binary-encounter-Bethe (BEB) theory on G0W0 levels//ωB97X-D3(BJ) run on gaseous SiH2(NCO), name: dihydrido(isocyanato)silicon (remark: not checked against measurements) finished: ionization rate constant K_iz for Maxwellian electrons at T_e = 2 eV = 2.3e-16 m³/s, ionization rate constant K_iz for Maxwellian electrons at T_e = 3 eV = 1.8e-15 m³/s, ionization rate constant K_iz for Maxwellian electrons at T_e = 5 eV = 1.1e-14 m³/s, ionization rate constant K_iz for Maxwellian electrons at T_e = 10 eV = 5.8e-14 m³/s
binary-encounter-Bethe (BEB) theory on G0W0 levels//ωB97X-D3(BJ) run on gaseous GeMe(OMe)2, name: dimethoxo(methyl)germanium (remark: not checked against measurements) finished: ionization rate constant K_iz for Maxwellian electrons at T_e = 2 eV = 4.4e-16 m³/s, ionization rate constant K_iz for Maxwellian electrons at T_e = 3 eV = 3.3e-15 m³/s, ionization rate constant K_iz for Maxwellian electrons at T_e = 5 eV = 2.1e-14 m³/s, ionization rate constant K_iz for Maxwellian electrons at T_e = 10 eV = 1.1e-13 m³/s
binary-encounter-Bethe (BEB) theory on G0W0 levels//ωB97X-D3(BJ) run on gaseous As(SH)3, name: tris(sulfanyl)arsine (remark: not checked against measurements) finished: ionization rate constant K_iz for Maxwellian electrons at T_e = 2 eV = 7.7e-16 m³/s, ionization rate constant K_iz for Maxwellian electrons at T_e = 3 eV = 5.6e-15 m³/s, ionization rate constant K_iz for Maxwellian electrons at T_e = 5 eV = 3.2e-14 m³/s, ionization rate constant K_iz for Maxwellian electrons at T_e = 10 eV = 1.4e-13 m³/s
binary-encounter-Bethe (BEB) theory on G0W0 levels//ωB97X-D3(BJ) run on gaseous SrCp2, name: bis(cyclopentadienyl)strontium (remark: not checked against measurements) finished: ionization rate constant K_iz for Maxwellian electrons at T_e = 2 eV = 1.7e-15 m³/s, ionization rate constant K_iz for Maxwellian electrons at T_e = 3 eV = 1e-14 m³/s, ionization rate constant K_iz for Maxwellian electrons at T_e = 5 eV = 5.2e-14 m³/s, ionization rate constant K_iz for Maxwellian electrons at T_e = 10 eV = 2.3e-13 m³/s
binary-encounter-Bethe (BEB) theory on G0W0 levels//ωB97X-D3(BJ) run on gaseous W(NH2)2, name: diamidotungsten (remark: not checked against measurements; a ground state's spin is unsure) finished: ionization rate constant K_iz for Maxwellian electrons at T_e = 2 eV = 1.3e-15 m³/s, ionization rate constant K_iz for Maxwellian electrons at T_e = 3 eV = 6.7e-15 m³/s, ionization rate constant K_iz for Maxwellian electrons at T_e = 5 eV = 3e-14 m³/s, ionization rate constant K_iz for Maxwellian electrons at T_e = 10 eV = 1.2e-13 m³/s
binary-encounter-Bethe (BEB) theory on Hartree-Fock orbitals with an ωB97M-V threshold run on gaseous Co(MeCp)(C4H6), name: (butadiene)(methylcyclopentadienyl)cobalt (remark: not checked against measurements; its ionization threshold is unsure) finished: ionization rate constant K_iz for Maxwellian electrons at T_e = 2 eV = 1.2e-15 m³/s, ionization rate constant K_iz for Maxwellian electrons at T_e = 3 eV = 6.9e-15 m³/s, ionization rate constant K_iz for Maxwellian electrons at T_e = 5 eV = 3.6e-14 m³/s, ionization rate constant K_iz for Maxwellian electrons at T_e = 10 eV = 1.7e-13 m³/s
binary-encounter-Bethe (BEB) theory on G0W0 levels//ωB97X-D3(BJ) run on gaseous Sb(SiMe3)3, name: tris(trimethylsilyl)antimony (remark: not checked against measurements) finished: ionization rate constant K_iz for Maxwellian electrons at T_e = 2 eV = 2.2e-15 m³/s, ionization rate constant K_iz for Maxwellian electrons at T_e = 3 eV = 1.4e-14 m³/s, ionization rate constant K_iz for Maxwellian electrons at T_e = 5 eV = 7.9e-14 m³/s, ionization rate constant K_iz for Maxwellian electrons at T_e = 10 eV = 3.7e-13 m³/s
binary-encounter-Bethe (BEB) theory on G0W0 levels//ωB97X-D3(BJ) run on gaseous MgCp2, name: bis(cyclopentadienyl)magnesium (remark: not checked against measurements) finished: ionization rate constant K_iz for Maxwellian electrons at T_e = 2 eV = 1.3e-15 m³/s, ionization rate constant K_iz for Maxwellian electrons at T_e = 3 eV = 8.4e-15 m³/s, ionization rate constant K_iz for Maxwellian electrons at T_e = 5 eV = 4.5e-14 m³/s, ionization rate constant K_iz for Maxwellian electrons at T_e = 10 eV = 2.1e-13 m³/s
binary-encounter-Bethe (BEB) theory on G0W0 levels//ωB97X-D3(BJ) run on gaseous Cu(PF3), name: (trifluorophosphine)copper (remark: not checked against measurements) finished: ionization rate constant K_iz for Maxwellian electrons at T_e = 2 eV = 1.1e-15 m³/s, ionization rate constant K_iz for Maxwellian electrons at T_e = 3 eV = 4.7e-15 m³/s, ionization rate constant K_iz for Maxwellian electrons at T_e = 5 eV = 1.9e-14 m³/s, ionization rate constant K_iz for Maxwellian electrons at T_e = 10 eV = 7.3e-14 m³/s
binary-encounter-Bethe (BEB) theory on G0W0 levels//ωB97X-D3(BJ) run on gaseous ZnEt2(NCMe), name: (acetonitrile)diethylzinc (remark: not checked against measurements) finished: ionization rate constant K_iz for Maxwellian electrons at T_e = 2 eV = 7.6e-16 m³/s, ionization rate constant K_iz for Maxwellian electrons at T_e = 3 eV = 5.2e-15 m³/s, ionization rate constant K_iz for Maxwellian electrons at T_e = 5 eV = 3.1e-14 m³/s, ionization rate constant K_iz for Maxwellian electrons at T_e = 10 eV = 1.6e-13 m³/s
binary-encounter-Bethe (BEB) theory on G0W0 levels//ωB97X-D3(BJ) run on gaseous CF3OH, name: trifluoromethanol (remark: not checked against measurements) finished: ionization rate constant K_iz for Maxwellian electrons at T_e = 2 eV = 1.4e-17 m³/s, ionization rate constant K_iz for Maxwellian electrons at T_e = 3 eV = 2.5e-16 m³/s, ionization rate constant K_iz for Maxwellian electrons at T_e = 5 eV = 3e-15 m³/s, ionization rate constant K_iz for Maxwellian electrons at T_e = 10 eV = 2.6e-14 m³/s
binary-encounter-Bethe (BEB) theory on G0W0 levels//ωB97X-D3(BJ) run on gaseous MoCp2F2, name: bis(cyclopentadienyl)difluoromolybdenum (remark: not checked against measurements) finished: ionization rate constant K_iz for Maxwellian electrons at T_e = 2 eV = 1.4e-15 m³/s, ionization rate constant K_iz for Maxwellian electrons at T_e = 3 eV = 8.4e-15 m³/s, ionization rate constant K_iz for Maxwellian electrons at T_e = 5 eV = 4.6e-14 m³/s, ionization rate constant K_iz for Maxwellian electrons at T_e = 10 eV = 2.2e-13 m³/s
binary-encounter-Bethe (BEB) theory on G0W0 levels//ωB97X-D3(BJ) run on gaseous PtMe3, name: trimethylplatinum (remark: not checked against measurements) finished: ionization rate constant K_iz for Maxwellian electrons at T_e = 2 eV = 8.1e-16 m³/s, ionization rate constant K_iz for Maxwellian electrons at T_e = 3 eV = 5.4e-15 m³/s, ionization rate constant K_iz for Maxwellian electrons at T_e = 5 eV = 3e-14 m³/s, ionization rate constant K_iz for Maxwellian electrons at T_e = 10 eV = 1.4e-13 m³/s
binary-encounter-Bethe (BEB) theory on G0W0 levels//ωB97X-D3(BJ) run on gaseous Fe(CO)3(CNMe), name: tricarbonyl(methyl isocyanide)iron (remark: not checked against measurements; a ground state's spin is unsure) finished: ionization rate constant K_iz for Maxwellian electrons at T_e = 2 eV = 9.5e-16 m³/s, ionization rate constant K_iz for Maxwellian electrons at T_e = 3 eV = 5.1e-15 m³/s, ionization rate constant K_iz for Maxwellian electrons at T_e = 5 eV = 2.7e-14 m³/s, ionization rate constant K_iz for Maxwellian electrons at T_e = 10 eV = 1.3e-13 m³/s
binary-encounter-Bethe (BEB) theory on G0W0 levels//ωB97X-D3(BJ) run on gaseous ZnCl(NEtMe), name: chloro(ethylmethylamido)zinc (remark: not checked against measurements) finished: ionization rate constant K_iz for Maxwellian electrons at T_e = 2 eV = 4.9e-16 m³/s, ionization rate constant K_iz for Maxwellian electrons at T_e = 3 eV = 3.6e-15 m³/s, ionization rate constant K_iz for Maxwellian electrons at T_e = 5 eV = 2.3e-14 m³/s, ionization rate constant K_iz for Maxwellian electrons at T_e = 10 eV = 1.2e-13 m³/s
binary-encounter-Bethe (BEB) theory on G0W0 levels//ωB97X-D3(BJ) run on gaseous TaF4(OtBu), name: (tert-butoxo)tetrafluorotantalum (remark: not checked against measurements) finished: ionization rate constant K_iz for Maxwellian electrons at T_e = 2 eV = 1.2e-16 m³/s, ionization rate constant K_iz for Maxwellian electrons at T_e = 3 eV = 1.6e-15 m³/s, ionization rate constant K_iz for Maxwellian electrons at T_e = 5 eV = 1.5e-14 m³/s, ionization rate constant K_iz for Maxwellian electrons at T_e = 10 eV = 1.1e-13 m³/s
binary-encounter-Bethe (BEB) theory on G0W0 levels//ωB97X-D3(BJ) run on gaseous In(O2CH), name: (formato)indium (remark: not checked against measurements) finished: ionization rate constant K_iz for Maxwellian electrons at T_e = 2 eV = 2.7e-16 m³/s, ionization rate constant K_iz for Maxwellian electrons at T_e = 3 eV = 2e-15 m³/s, ionization rate constant K_iz for Maxwellian electrons at T_e = 5 eV = 1.2e-14 m³/s, ionization rate constant K_iz for Maxwellian electrons at T_e = 10 eV = 6.2e-14 m³/s
binary-encounter-Bethe (BEB) theory on G0W0 levels//ωB97X-D3(BJ) run on gaseous GaMe(OSiMe3), name: methyl(trimethylsiloxo)gallium (remark: not checked against measurements) finished: ionization rate constant K_iz for Maxwellian electrons at T_e = 2 eV = 6.3e-16 m³/s, ionization rate constant K_iz for Maxwellian electrons at T_e = 3 eV = 4.7e-15 m³/s, ionization rate constant K_iz for Maxwellian electrons at T_e = 5 eV = 2.9e-14 m³/s, ionization rate constant K_iz for Maxwellian electrons at T_e = 10 eV = 1.5e-13 m³/s
binary-encounter-Bethe (BEB) theory on G0W0 levels//ωB97X-D3(BJ) run on gaseous ReH3, name: rhenium trihydride (remark: not checked against measurements; a ground state's spin is unsure) finished: ionization rate constant K_iz for Maxwellian electrons at T_e = 2 eV = 3.3e-16 m³/s, ionization rate constant K_iz for Maxwellian electrons at T_e = 3 eV = 2.5e-15 m³/s, ionization rate constant K_iz for Maxwellian electrons at T_e = 5 eV = 1.4e-14 m³/s, ionization rate constant K_iz for Maxwellian electrons at T_e = 10 eV = 6.5e-14 m³/s
binary-encounter-Bethe (BEB) theory on Hartree-Fock orbitals with an ωB97M-V threshold run on gaseous Ge(hmds)(OH), name: (bis(trimethylsilyl)amido)(hydroxo)germanium (remark: not checked against measurements) finished: ionization rate constant K_iz for Maxwellian electrons at T_e = 2 eV = 6.4e-16 m³/s, ionization rate constant K_iz for Maxwellian electrons at T_e = 3 eV = 5.4e-15 m³/s, ionization rate constant K_iz for Maxwellian electrons at T_e = 5 eV = 3.7e-14 m³/s, ionization rate constant K_iz for Maxwellian electrons at T_e = 10 eV = 2e-13 m³/s
binary-encounter-Bethe (BEB) theory on Hartree-Fock orbitals with an ωB97M-V threshold run on gaseous Y(NH2)(NMe2)2, name: amidobis(dimethylamido)yttrium (remark: not checked against measurements) finished: ionization rate constant K_iz for Maxwellian electrons at T_e = 2 eV = 1e-15 m³/s, ionization rate constant K_iz for Maxwellian electrons at T_e = 3 eV = 6.4e-15 m³/s, ionization rate constant K_iz for Maxwellian electrons at T_e = 5 eV = 3.5e-14 m³/s, ionization rate constant K_iz for Maxwellian electrons at T_e = 10 eV = 1.7e-13 m³/s
binary-encounter-Bethe (BEB) theory on G0W0 levels//ωB97X-D3(BJ) run on gaseous AlF3(NCMe), name: (acetonitrile)trifluoroaluminium (remark: not checked against measurements) finished: ionization rate constant K_iz for Maxwellian electrons at T_e = 2 eV = 4.6e-17 m³/s, ionization rate constant K_iz for Maxwellian electrons at T_e = 3 eV = 7.1e-16 m³/s, ionization rate constant K_iz for Maxwellian electrons at T_e = 5 eV = 7.5e-15 m³/s, ionization rate constant K_iz for Maxwellian electrons at T_e = 10 eV = 5.5e-14 m³/s
binary-encounter-Bethe (BEB) theory on G0W0 levels//ωB97X-D3(BJ) run on gaseous La(SiMe3)Cl2, name: dichloro(trimethylsilyl)lanthanum (remark: not checked against measurements) finished: ionization rate constant K_iz for Maxwellian electrons at T_e = 2 eV = 1.2e-15 m³/s, ionization rate constant K_iz for Maxwellian electrons at T_e = 3 eV = 8.1e-15 m³/s, ionization rate constant K_iz for Maxwellian electrons at T_e = 5 eV = 4.5e-14 m³/s, ionization rate constant K_iz for Maxwellian electrons at T_e = 10 eV = 2.1e-13 m³/s
binary-encounter-Bethe (BEB) theory on G0W0 levels//ωB97X-D3(BJ) run on gaseous CF3CH=CHF, name: (E)-1,3,3,3-tetrafluoropropene (remark: not checked against measurements) finished: ionization rate constant K_iz for Maxwellian electrons at T_e = 2 eV = 5.5e-17 m³/s, ionization rate constant K_iz for Maxwellian electrons at T_e = 3 eV = 6.5e-16 m³/s, ionization rate constant K_iz for Maxwellian electrons at T_e = 5 eV = 6.1e-15 m³/s, ionization rate constant K_iz for Maxwellian electrons at T_e = 10 eV = 4.5e-14 m³/s